DFT results

compound; space group; case; functional; theoretical band-gap energy [eV]
PtSbAs(0 0 1) slab; P213, cubic; thickness t = 9.3 Å; HSE06; 0.00
BaRhCu2(11-20) slab; R3m, rhombohedral; thickness t = 4.3 Å; HSEsol+SOC; 0.00
YCuO3(1 0 0) slab; Pnma, orthorhombic; thickness t = 6.2 Å; HSE12; 2.24
Mg3Tb; Fm-3m; -; r²SCAN; 0.00